- TaNiCoCu3 [#160]: MACE-MPA-0 (machine-learned potential) vt (polycrystal) 2.689 km s⁻¹, θD^el 387.6 K
- MgGa2Te2Se2 [#5]: SevenNet-0 (machine-learned potential) vt (polycrystal) 1.580 km s⁻¹, θD^el 170.7 K